Relaxed structures from a DFT study of dicobalt hexacarbonyl tert-butylacetylene adsorbed on bare Ta(110)

They can include metastable forms and reference structures, such as a clean host or a free molecule. Learned potentials proposed many of the starting structures, and made any amorphous part.

A slab (C12Co2H10O6Ta64), relaxed in r2SCAN+rVV10 with the first 32 atoms held:
94
Lattice="11.4097 0 0 -3.8032 10.7572 0 0 0 31" pbc="T T F"
Ta 0.951 1.345 5
Ta 3.803 1.345 5
Ta 6.656 1.345 5
Ta 9.508 1.345 5
Ta 0 4.034 5
Ta 2.852 4.034 5
Ta 5.705 4.034 5
Ta 8.557 4.034 5
Ta -0.951 6.723 5
Ta 1.902 6.723 5
Ta 4.754 6.723 5
Ta 7.606 6.723 5
Ta -1.902 9.412 5
Ta 0.951 9.412 5
Ta 3.803 9.412 5
Ta 6.656 9.412 5
Ta 0 0 7.329
Ta 2.852 0 7.329
Ta 5.705 0 7.329
Ta 8.557 0 7.329
Ta -0.951 2.689 7.329
Ta 1.902 2.689 7.329
Ta 4.754 2.689 7.329
Ta 7.606 2.689 7.329
Ta -1.902 5.379 7.329
Ta 0.951 5.379 7.329
Ta 3.803 5.379 7.329
Ta 6.656 5.379 7.329
Ta -2.852 8.068 7.329
Ta 0 8.068 7.329
Ta 2.852 8.068 7.329
Ta 5.705 8.068 7.329
Ta 3.805 1.311 9.588
Ta 0.959 1.359 9.629
Ta 0.007 4.036 9.638
Ta 5.667 4.02 9.612
Ta 4.727 6.719 9.615
Ta 7.614 6.751 9.603
Ta -1.868 9.425 9.595
Ta 6.673 9.46 9.593
Ta 6.635 1.349 9.654
Ta 9.488 1.36 9.678
Ta 2.85 4.027 9.687
Ta 8.539 4.044 9.652
Ta -0.948 6.703 9.716
Ta 1.889 6.719 9.678
Ta 0.965 9.373 9.663
Ta 3.79 9.445 9.69
Ta 6.654 5.465 11.819
Ta 5.73 8.164 11.846
Ta 1.897 2.608 11.915
Ta 4.643 2.608 11.939
Ta -0.827 2.651 11.915
Ta 0.973 5.337 11.87
Ta -2.794 8.129 11.894
Ta 2.785 8.101 11.948
Ta -3.696 10.735 11.931
Ta -0.887 10.727 11.859
Ta 1.893 10.735 11.89
Ta 8.528 0.121 12.008
Ta 7.472 2.75 12.021
Ta 0.029 8.004 11.997
Ta 3.865 5.386 12.066
Ta 9.47 5.277 12.25
C 5.489 6.577 13.236
C 9.065 3.421 13.34
C 6.092 3.736 13.266
C 7.203 8.973 13.268
O 6.151 9.88 13.323
O 9.121 2.018 13.381
O 4.26 7.202 13.354
O 4.783 3.903 13.591
C -2.116 7.004 13.673
Co 7.194 7.13 13.98
Co 7.726 4.494 14.09
H -1.491 7.819 14.098
C 8.909 6.004 14.606
H 0.227 5.932 14.92
H -0.443 4.341 15.327
C 7.121 3.733 15.573
C 6.594 7.468 15.577
C -0.334 5.369 15.676
H -0.783 8.017 15.82
C -1.706 6.014 15.947
O 6.615 3.138 16.411
C -1.472 7.452 16.451
H -2.406 8.01 16.534
H 0.256 5.364 16.595
O 6.139 7.693 16.603
H 9.037 4.165 16.878
C 9.038 5.235 17.078
H 8.013 5.565 17.254
H -1.018 7.411 17.443
H -1.808 5.391 18

A slab (C12Co2H10O6Ta64), relaxed in r2SCAN+rVV10 with the first 32 atoms held:
94
Lattice="11.4097 0 0 -3.8032 10.7572 0 0 0 31" pbc="T T F"
Ta 0.951 1.345 5
Ta 3.803 1.345 5
Ta 6.656 1.345 5
Ta 9.508 1.345 5
Ta 0 4.034 5
Ta 2.852 4.034 5
Ta 5.705 4.034 5
Ta 8.557 4.034 5
Ta -0.951 6.723 5
Ta 1.902 6.723 5
Ta 4.754 6.723 5
Ta 7.606 6.723 5
Ta -1.902 9.412 5
Ta 0.951 9.412 5
Ta 3.803 9.412 5
Ta 6.656 9.412 5
Ta 0 0 7.329
Ta 2.852 0 7.329
Ta 5.705 0 7.329
Ta 8.557 0 7.329
Ta -0.951 2.689 7.329
Ta 1.902 2.689 7.329
Ta 4.754 2.689 7.329
Ta 7.606 2.689 7.329
Ta -1.902 5.379 7.329
Ta 0.951 5.379 7.329
Ta 3.803 5.379 7.329
Ta 6.656 5.379 7.329
Ta -2.852 8.068 7.329
Ta 0 8.068 7.329
Ta 2.852 8.068 7.329
Ta 5.705 8.068 7.329
Ta 3.804 1.309 9.585
Ta 9.555 1.397 9.586
Ta -0.001 4.028 9.643
Ta 2.848 4.021 9.622
Ta 5.739 4.096 9.587
Ta -0.96 6.711 9.636
Ta 1.866 6.698 9.631
Ta 7.601 6.72 9.644
Ta -1.913 9.37 9.632
Ta 3.769 9.401 9.585
Ta 6.646 9.404 9.622
Ta 0.984 1.326 9.701
Ta 6.664 1.356 9.722
Ta 8.564 4.043 9.674
Ta 4.725 6.748 9.701
Ta 0.952 9.414 9.684
Ta 8.595 0.052 11.775
Ta 4.792 2.742 11.777
Ta -1.898 5.384 11.935
Ta 0.86 5.367 11.924
Ta 3.658 5.353 11.871
Ta 2.78 8.038 11.902
Ta 8.577 7.978 11.924
Ta 0.006 8.076 11.896
Ta 7.631 10.611 11.871
Ta -0.954 10.679 11.902
Ta -0.907 2.719 11.964
Ta 1.993 2.696 12.026
Ta 6.669 5.428 11.965
Ta 5.681 8.156 12.025
Ta 7.671 2.78 12.138
Ta 1.888 10.738 12.354
O 10.271 0.987 13.223
C 3.845 1.55 13.183
O 5.114 4.633 13.224
C 3.983 9.521 13.181
C 8.975 1.55 13.321
C 6.077 3.599 13.322
O 2.568 1.299 13.595
O 4.173 8.233 13.594
Co 7.664 0.457 14.246
Co 5.485 1.998 14.248
C 5.734 0.039 14.575
H 1.303 9.908 14.732
C 8.893 0.075 15.41
C 4.718 3.026 15.416
C 6.276 0.801 15.577
O 4.186 3.789 16.087
O 5.989 10.583 16.076
H 2.403 9.222 16.929
H 0.303 10.697 16.945
C 6.169 0.644 17.077
H 4.234 1.659 17.336
H 3.974 9.923 17.338
C 4.688 0.684 17.493
H 8.005 1.717 17.524
H 6.56 2.732 17.536
C 2.902 10.018 17.487
C 6.948 1.745 17.795
H 2.703 9.863 18.549
H 4.614 0.454 18.558
H 6.869 1.619 18.876

A slab (C12Co2H10O6Ta64), relaxed in r2SCAN+rVV10 with the first 32 atoms held:
94
Lattice="11.4097 0 0 -3.8032 10.7572 0 0 0 31" pbc="T T F"
Ta 0.951 1.345 5
Ta 3.803 1.345 5
Ta 6.656 1.345 5
Ta 9.508 1.345 5
Ta 0 4.034 5
Ta 2.852 4.034 5
Ta 5.705 4.034 5
Ta 8.557 4.034 5
Ta -0.951 6.723 5
Ta 1.902 6.723 5
Ta 4.754 6.723 5
Ta 7.606 6.723 5
Ta -1.902 9.412 5
Ta 0.951 9.412 5
Ta 3.803 9.412 5
Ta 6.656 9.412 5
Ta 0 0 7.329
Ta 2.852 0 7.329
Ta 5.705 0 7.329
Ta 8.557 0 7.329
Ta -0.951 2.689 7.329
Ta 1.902 2.689 7.329
Ta 4.754 2.689 7.329
Ta 7.606 2.689 7.329
Ta -1.902 5.379 7.329
Ta 0.951 5.379 7.329
Ta 3.803 5.379 7.329
Ta 6.656 5.379 7.329
Ta -2.852 8.068 7.329
Ta 0 8.068 7.329
Ta 2.852 8.068 7.329
Ta 5.705 8.068 7.329
Ta 0.968 1.34 9.62
Ta 3.809 1.3 9.601
Ta 0.001 4.033 9.613
Ta 2.845 3.986 9.63
Ta 5.668 4.048 9.648
Ta 8.522 4.052 9.649
Ta 4.717 6.717 9.577
Ta 0.972 9.383 9.645
Ta 6.69 9.494 9.564
Ta 6.632 1.359 9.67
Ta 9.486 1.377 9.672
Ta -0.956 6.701 9.684
Ta 1.899 6.7 9.683
Ta 7.602 6.762 9.66
Ta -1.864 9.389 9.66
Ta 3.788 9.443 9.662
Ta 5.692 8.274 11.747
Ta 0.12 0.004 11.928
Ta -0.805 2.639 11.928
Ta 1.929 2.569 11.91
Ta 0.955 5.275 11.875
Ta 0.08 7.998 11.915
Ta -0.879 10.695 11.898
Ta 1.883 10.71 11.908
Ta 8.497 0.129 11.975
Ta 4.664 2.62 11.951
Ta 7.492 2.798 12.024
Ta 3.743 5.298 11.984
Ta 6.581 5.572 11.974
Ta 2.91 8.051 12.047
Ta 9.538 5.234 12.062
Ta -2.832 8.064 12.053
H -0.296 6.3 12.969
C 4.899 6.952 13.136
C 6.125 3.753 13.279
C 7.106 9 13.289
O 6.172 10.008 13.301
O 9.152 2.145 13.432
C 9.092 3.528 13.359
C 8.335 6.366 13.488
O 4.834 4.008 13.556
O 3.653 6.703 13.623
Co 6.658 7.265 14.056
Co 7.708 4.57 14.152
C 8.218 6.356 14.859
H -1.227 8.252 14.939
H -0.539 5.808 15.163
C 5.823 7.812 15.495
C 7.535 3.703 15.663
H -2.654 8.863 15.787
C -1.822 8.159 15.853
C -2.324 6.717 16.036
C -1.112 5.772 16.091
H -1.42 4.74 16.263
O 5.219 8.187 16.39
O 7.412 3.097 16.625
H -1.192 8.438 16.7
H -0.457 6.078 16.91
C 8.315 6.617 17.354
H 7.508 7.347 17.401
H 7.889 5.622 17.493
H 8.994 6.813 18.186

A slab (C12Co2H10O6Ta64), relaxed in r2SCAN+rVV10 with the first 32 atoms held:
94
Lattice="11.4097 0 0 -3.8032 10.7572 0 0 0 31" pbc="T T F"
Ta 0.951 1.345 5
Ta 3.803 1.345 5
Ta 6.656 1.345 5
Ta 9.508 1.345 5
Ta 0 4.034 5
Ta 2.852 4.034 5
Ta 5.705 4.034 5
Ta 8.557 4.034 5
Ta -0.951 6.723 5
Ta 1.902 6.723 5
Ta 4.754 6.723 5
Ta 7.606 6.723 5
Ta -1.902 9.412 5
Ta 0.951 9.412 5
Ta 3.803 9.412 5
Ta 6.656 9.412 5
Ta 0 0 7.329
Ta 2.852 0 7.329
Ta 5.705 0 7.329
Ta 8.557 0 7.329
Ta -0.951 2.689 7.329
Ta 1.902 2.689 7.329
Ta 4.754 2.689 7.329
Ta 7.606 2.689 7.329
Ta -1.902 5.379 7.329
Ta 0.951 5.379 7.329
Ta 3.803 5.379 7.329
Ta 6.656 5.379 7.329
Ta -2.852 8.068 7.329
Ta 0 8.068 7.329
Ta 2.852 8.068 7.329
Ta 5.705 8.068 7.329
Ta 0.921 1.313 9.635
Ta 9.47 1.332 9.598
Ta 0.029 3.997 9.648
Ta 2.861 4 9.581
Ta -0.923 6.697 9.643
Ta 4.809 6.785 9.568
Ta -1.905 9.409 9.619
Ta 6.645 9.425 9.622
Ta 3.783 1.344 9.678
Ta 6.613 1.359 9.652
Ta 5.742 4.038 9.668
Ta 8.583 4.007 9.653
Ta 1.942 6.729 9.665
Ta 7.634 6.705 9.664
Ta 0.915 9.41 9.695
Ta 3.77 9.442 9.659
Ta 4.005 5.452 11.758
Ta 8.483 0.038 11.926
Ta 5.601 0.098 11.879
Ta 7.572 2.676 11.901
Ta 5.665 8.181 11.918
Ta 8.446 8.167 11.918
Ta -1.031 10.724 11.864
Ta 7.506 10.734 11.916
Ta 1.854 2.61 11.996
Ta 10.432 2.552 11.951
Ta -1.767 5.276 12.007
Ta 1.166 5.367 11.979
Ta 6.805 5.373 11.993
Ta -0.181 8.025 12.041
Ta 4.712 2.756 12.058
Ta 2.814 8.109 12.08
H 3.163 9.914 12.957
C 2.987 4.275 13.143
C -0.418 4.315 13.273
O 5.451 6.476 13.305
C -1.646 7.027 13.339
C 4.19 7.02 13.295
O 8.435 6.593 13.39
C 1.283 7.31 13.5
O 3.203 3.017 13.631
O 0.258 3.194 13.563
Co 2.698 6.03 14.064
Co -0.198 6.089 14.141
C 1.295 7.175 14.867
H 0.271 9.693 14.999
H 2.783 9.449 15.128
C 3.472 5.462 15.53
C -0.993 5.595 15.619
H -0.79 8.6 15.901
C 0.175 9.109 15.921
C 2.661 8.877 16.049
C 1.332 8.106 16.052
H 3.513 8.203 16.148
O 4 5.064 16.463
O -1.567 5.229 16.538
H 0.19 9.799 16.767
H 2.672 9.575 16.89
C 1.204 7.346 17.374
H 1.975 6.582 17.471
H 0.23 6.87 17.471
H 1.316 8.047 18.204

A slab (C12Co2H10O6Ta64), relaxed in rev-vdW-DF2 with the first 32 atoms held:
94
Lattice="11.4314 0 0 -3.8105 10.7776 0 0 0 31.0589" pbc="T T F"
Ta 0.953 1.348 5.009
Ta 3.81 1.348 5.009
Ta 6.669 1.348 5.009
Ta 9.526 1.348 5.009
Ta 0 4.042 5.009
Ta 2.857 4.042 5.009
Ta 5.716 4.042 5.009
Ta 8.573 4.042 5.009
Ta -0.953 6.736 5.009
Ta 1.906 6.736 5.009
Ta 4.763 6.736 5.009
Ta 7.621 6.736 5.009
Ta -1.906 9.43 5.009
Ta 0.953 9.43 5.009
Ta 3.81 9.43 5.009
Ta 6.669 9.43 5.009
Ta 0 0 7.343
Ta 2.857 0 7.343
Ta 5.716 0 7.343
Ta 8.573 0 7.343
Ta -0.953 2.694 7.343
Ta 1.906 2.694 7.343
Ta 4.763 2.694 7.343
Ta 7.621 2.694 7.343
Ta -1.906 5.389 7.343
Ta 0.953 5.389 7.343
Ta 3.81 5.389 7.343
Ta 6.669 5.389 7.343
Ta -2.857 8.083 7.343
Ta 0 8.083 7.343
Ta 2.857 8.083 7.343
Ta 5.716 8.083 7.343
Ta 3.813 1.312 9.605
Ta 0.96 1.361 9.649
Ta 5.686 4.024 9.633
Ta 4.739 6.729 9.635
Ta 7.63 6.762 9.628
Ta -1.873 9.439 9.617
Ta 6.686 9.475 9.616
Ta 6.651 1.349 9.673
Ta 9.508 1.363 9.7
Ta 0.008 4.046 9.66
Ta 2.861 4.033 9.699
Ta 8.56 4.05 9.673
Ta -0.951 6.714 9.731
Ta 1.896 6.729 9.698
Ta 0.97 9.391 9.677
Ta 3.801 9.457 9.703
Ta 1.911 2.619 11.915
Ta -0.823 2.651 11.936
Ta 0.979 5.341 11.896
Ta 6.673 5.473 11.851
Ta -2.798 8.136 11.926
Ta 5.739 8.174 11.874
Ta -0.889 10.745 11.872
Ta 1.901 10.755 11.901
Ta 8.545 0.102 12.018
Ta 4.668 2.611 11.955
Ta 7.499 2.746 12.044
Ta 0.041 8.012 11.993
Ta 2.8 8.114 11.958
Ta -3.705 10.752 11.951
Ta 3.871 5.386 12.084
Ta 9.497 5.287 12.279
C 6.11 3.76 13.292
C 5.499 6.579 13.277
C 7.22 8.988 13.302
O 9.167 2.039 13.443
C 9.098 3.438 13.373
O 4.261 7.192 13.404
O 6.173 9.903 13.371
O 4.791 3.899 13.626
C -2.126 7.012 13.717
Co 7.203 7.145 14.027
Co 7.741 4.494 14.132
H -1.499 7.84 14.132
C 8.918 6.019 14.661
H 0.202 5.759 14.995
H -0.578 4.231 15.49
C 7.155 3.681 15.608
C 6.589 7.532 15.621
C -0.401 5.276 15.784
H -0.651 7.955 15.82
C -1.731 6.026 16.011
O 6.662 3.036 16.429
C -1.403 7.47 16.461
H -2.302 8.103 16.49
O 6.118 7.809 16.638
H 0.191 5.282 16.712
H 8.932 4.253 17.034
C 8.965 5.34 17.168
H 7.939 5.714 17.289
H -0.976 7.444 17.473
H -1.925 5.532 18.106

A slab (C12Co2H10O6Ta64), relaxed in vdW-DF2 with the first 32 atoms held:
94
Lattice="11.7143 0 0 -3.9048 11.0444 0 0 0 31.8277" pbc="T T F"
Ta 0.976 1.381 5.133
Ta 3.905 1.381 5.133
Ta 6.834 1.381 5.133
Ta 9.762 1.381 5.133
Ta 0 4.142 5.133
Ta 2.928 4.142 5.133
Ta 5.857 4.142 5.133
Ta 8.786 4.142 5.133
Ta -0.976 6.902 5.133
Ta 1.953 6.902 5.133
Ta 4.881 6.902 5.133
Ta 7.809 6.902 5.133
Ta -1.953 9.663 5.133
Ta 0.976 9.663 5.133
Ta 3.905 9.663 5.133
Ta 6.834 9.663 5.133
Ta 0 0 7.525
Ta 2.928 0 7.525
Ta 5.857 0 7.525
Ta 8.786 0 7.525
Ta -0.976 2.761 7.525
Ta 1.953 2.761 7.525
Ta 4.881 2.761 7.525
Ta 7.809 2.761 7.525
Ta -1.953 5.523 7.525
Ta 0.976 5.523 7.525
Ta 3.905 5.523 7.525
Ta 6.834 5.523 7.525
Ta -2.928 8.283 7.525
Ta 0 8.283 7.525
Ta 2.928 8.283 7.525
Ta 5.857 8.283 7.525
Ta 3.905 1.347 9.84
Ta 6.86 9.708 9.848
Ta 0.985 1.397 9.884
Ta 6.822 1.389 9.92
Ta 2.932 4.125 9.925
Ta 5.831 4.126 9.882
Ta 0.005 4.153 9.887
Ta 8.766 4.153 9.922
Ta 1.937 6.892 9.926
Ta 4.856 6.881 9.868
Ta 7.82 6.928 9.889
Ta 0.993 9.63 9.904
Ta -1.924 9.67 9.867
Ta 3.896 9.685 9.934
Ta 9.748 1.403 9.953
Ta -0.985 6.884 9.972
Ta 5.884 8.361 12.127
Ta -0.815 2.741 12.225
Ta 1.967 2.685 12.2
Ta 4.798 2.678 12.249
Ta 0.99 5.473 12.177
Ta 6.816 5.598 12.179
Ta 0.074 8.235 12.241
Ta 2.865 8.317 12.225
Ta -3.79 11.031 12.228
Ta -0.914 11.023 12.158
Ta 1.942 11.021 12.186
Ta 8.724 0.066 12.271
Ta 3.926 5.507 12.337
Ta -2.88 8.335 12.266
Ta 7.715 2.811 12.356
Ta 9.732 5.44 12.565
C 5.59 6.75 13.581
C 7.353 9.231 13.607
C 9.359 3.595 13.702
C 6.312 3.756 13.653
O 4.317 7.313 13.698
O 6.317 10.18 13.652
O 9.509 2.226 13.844
O 5.008 3.918 13.992
C -2.278 7.157 14.111
Co 7.263 7.38 14.406
Co 7.957 4.615 14.525
H -1.65 7.998 14.458
C 9.089 6.207 15.091
H 0.082 5.769 15.556
C 7.449 3.72 16.045
C 6.621 7.817 16.024
H -0.822 4.352 16.12
H -0.672 8.111 16.152
C -0.577 5.392 16.345
C -1.865 6.262 16.471
C -1.433 7.719 16.831
H -2.286 8.403 16.831
O 7.028 3.02 16.86
O 6.145 8.132 17.028
H -0.023 5.419 17.288
H 8.944 4.639 17.647
C 9.021 5.723 17.666
H 8.015 6.143 17.695
H -0.996 7.727 17.83
H 9.521 5.989 18.6

A slab (C12Co2H10O6Ta64), relaxed in rev-vdW-DF2 with the first 32 atoms held:
94
Lattice="11.4314 0 0 -3.8105 10.7776 0 0 0 31.0589" pbc="T T F"
Ta 0.953 1.348 5.009
Ta 3.81 1.348 5.009
Ta 6.669 1.348 5.009
Ta 9.526 1.348 5.009
Ta 0 4.042 5.009
Ta 2.857 4.042 5.009
Ta 5.716 4.042 5.009
Ta 8.573 4.042 5.009
Ta -0.953 6.736 5.009
Ta 1.906 6.736 5.009
Ta 4.763 6.736 5.009
Ta 7.621 6.736 5.009
Ta -1.906 9.43 5.009
Ta 0.953 9.43 5.009
Ta 3.81 9.43 5.009
Ta 6.669 9.43 5.009
Ta 0 0 7.343
Ta 2.857 0 7.343
Ta 5.716 0 7.343
Ta 8.573 0 7.343
Ta -0.953 2.694 7.343
Ta 1.906 2.694 7.343
Ta 4.763 2.694 7.343
Ta 7.621 2.694 7.343
Ta -1.906 5.389 7.343
Ta 0.953 5.389 7.343
Ta 3.81 5.389 7.343
Ta 6.669 5.389 7.343
Ta -2.857 8.083 7.343
Ta 0 8.083 7.343
Ta 2.857 8.083 7.343
Ta 5.716 8.083 7.343
Ta 0.967 1.345 9.637
Ta 3.816 1.301 9.618
Ta 0.004 4.042 9.635
Ta 2.857 3.994 9.65
Ta 4.729 6.723 9.598
Ta 6.7 9.511 9.586
Ta 6.646 1.361 9.688
Ta 9.502 1.381 9.697
Ta 5.686 4.049 9.667
Ta 8.541 4.06 9.674
Ta -0.957 6.717 9.702
Ta 1.904 6.71 9.703
Ta 7.624 6.772 9.681
Ta -1.871 9.407 9.68
Ta 0.973 9.399 9.664
Ta 3.791 9.457 9.677
Ta 5.697 8.272 11.766
Ta 0.107 0.008 11.946
Ta -0.806 2.647 11.947
Ta 1.936 2.581 11.911
Ta 0.965 5.284 11.896
Ta 0.072 8.01 11.935
Ta -0.886 10.712 11.906
Ta 1.888 10.729 11.917
Ta 8.509 0.106 11.983
Ta 4.686 2.616 11.971
Ta 3.765 5.304 12.015
Ta 6.6 5.585 11.993
Ta 7.517 2.799 12.056
Ta 9.555 5.255 12.093
Ta -2.839 8.088 12.08
Ta 2.905 8.062 12.059
H -0.3 6.305 13.001
C 4.916 6.943 13.18
C 6.131 3.783 13.307
C 7.109 9.022 13.318
C 9.123 3.555 13.397
O 6.193 10.051 13.353
O 9.2 2.18 13.498
C 8.357 6.391 13.533
O 4.823 3.979 13.606
O 3.655 6.718 13.66
Co 6.663 7.289 14.094
Co 7.718 4.586 14.19
C 8.24 6.384 14.905
H -1.236 8.298 14.971
H -0.525 5.847 15.202
C 5.822 7.832 15.545
C 7.522 3.713 15.707
H -2.664 8.906 15.845
C -1.824 8.198 15.899
C -1.102 5.806 16.137
C -2.322 6.75 16.085
H -1.407 4.764 16.306
O 5.208 8.202 16.447
O 7.375 3.101 16.672
H -1.18 8.479 16.746
H -0.443 6.113 16.963
C 8.341 6.649 17.412
H 7.528 7.383 17.464
H 7.915 5.647 17.557
H -2.402 6.848 18.247

A slab (C12Co2H10O6Ta64), relaxed in vdW-DF2 with the first 32 atoms held:
94
Lattice="11.7143 0 0 -3.9048 11.0444 0 0 0 31.8277" pbc="T T F"
Ta 0.976 1.381 5.133
Ta 3.905 1.381 5.133
Ta 6.834 1.381 5.133
Ta 9.762 1.381 5.133
Ta 0 4.142 5.133
Ta 2.928 4.142 5.133
Ta 5.857 4.142 5.133
Ta 8.786 4.142 5.133
Ta -0.976 6.902 5.133
Ta 1.953 6.902 5.133
Ta 4.881 6.902 5.133
Ta 7.809 6.902 5.133
Ta -1.953 9.663 5.133
Ta 0.976 9.663 5.133
Ta 3.905 9.663 5.133
Ta 6.834 9.663 5.133
Ta 0 0 7.525
Ta 2.928 0 7.525
Ta 5.857 0 7.525
Ta 8.786 0 7.525
Ta -0.976 2.761 7.525
Ta 1.953 2.761 7.525
Ta 4.881 2.761 7.525
Ta 7.809 2.761 7.525
Ta -1.953 5.523 7.525
Ta 0.976 5.523 7.525
Ta 3.905 5.523 7.525
Ta 6.834 5.523 7.525
Ta -2.928 8.283 7.525
Ta 0 8.283 7.525
Ta 2.928 8.283 7.525
Ta 5.857 8.283 7.525
Ta 4.846 6.879 9.831
Ta 6.868 9.753 9.815
Ta 3.911 1.334 9.853
Ta 0.992 1.385 9.872
Ta 6.814 1.396 9.939
Ta 0.002 4.148 9.864
Ta 2.929 4.09 9.885
Ta 5.831 4.148 9.915
Ta 8.752 4.162 9.922
Ta -0.987 6.889 9.936
Ta 1.948 6.874 9.944
Ta 7.808 6.937 9.929
Ta -1.922 9.645 9.916
Ta 0.992 9.63 9.9
Ta 3.886 9.686 9.909
Ta 9.74 1.423 9.951
Ta 5.834 8.446 12.033
Ta 0.11 0.025 12.223
Ta 8.696 0.07 12.244
Ta 1.993 2.648 12.2
Ta -0.804 2.744 12.238
Ta 0.98 5.41 12.179
Ta 0.062 8.213 12.221
Ta -0.91 10.98 12.19
Ta 1.929 10.979 12.207
Ta 4.822 2.672 12.257
Ta 3.849 5.426 12.287
Ta 6.766 5.702 12.296
Ta 2.959 8.266 12.325
Ta 7.734 2.865 12.364
Ta 9.78 5.42 12.394
Ta -2.933 8.308 12.374
H -0.282 6.464 13.291
C 5.034 7.136 13.486
C 6.333 3.831 13.635
C 7.263 9.267 13.614
C 9.384 3.711 13.738
O 6.358 10.325 13.654
O 9.525 2.358 13.889
O 5.026 4.069 13.918
C 8.596 6.597 13.908
O 3.771 6.881 13.959
Co 6.818 7.509 14.452
Co 7.939 4.723 14.573
C 8.477 6.592 15.263
H -1.31 8.581 15.431
H -0.53 6.138 15.626
C 5.957 8.057 15.942
C 7.734 3.83 16.131
C -1.918 8.447 16.331
H -2.766 9.131 16.273
C -1.127 6.052 16.536
C -2.388 6.968 16.476
H -1.401 5.004 16.668
O 5.348 8.422 16.851
O 7.579 3.224 17.099
H -1.309 8.72 17.196
H -0.505 6.354 17.382
C 8.539 6.821 17.803
H 7.701 7.517 17.85
H 8.153 5.81 17.933
H 9.202 7.04 18.643
